Computed values

compound & space group & theory & calculated excess of the optical onset over the energy gap [eV] & lowest photon energy with direct absorption coefficient α$_{dir}$ ≥ 10 μm⁻¹ [eV] & direct contribution to the absorption coefficient at 589 nm [per μm] & ideal solar cell efficiency for a 0.5 μm thick absorber with direct absorption only [%] \\
\hline
Li$_3$MnCl$_6$ & P2$_1$/c, No. 14 & r2SCAN+U shifted to the HSE06 gap & 0.41 & 2.67 & 0.00 & 10.6 \\